Calculated properties

With PBEsol+DMFT at 600 K with a fixed double counting, we obtain for orthorhombic Ti4Cr2Ge5 [Ibam] a magnetic-ion contribution to the states at the poorer edge of the DMFT gap (0 if there is no gap or a wide band sets it) of 0.00 %.
With PBEsol+DMFT at 600 K with a fixed double counting, we obtain for rhombohedral CrZr3S6 [R-3] a magnetic-ion contribution to the states at the poorer edge of the DMFT gap (0 if there is no gap or a wide band sets it) of 0.00 %.